First-principles data

[r2SCAN meta-GGA] amorphous InGaZnO4, O atom (bonded to 2 In and 1 Ga; 2.97 Å from the defect) at an O vacancy holding two H (charge +2; as one H on metal and a hydroxyl; the missing O was bonded to 2 In and 1 Ga; nearest metals Ga at 1.8 Å, In at 2.1 Å, In at 3.0 Å, Ga at 3.7 Å and Ga at 3.7 Å) (remark: such values missed their lab check; a learned potential made the glass): ¹⁷O QCC (C_Q) = 5.25 MHz, quadrupolar asymmetry parameter ηQ = 0.41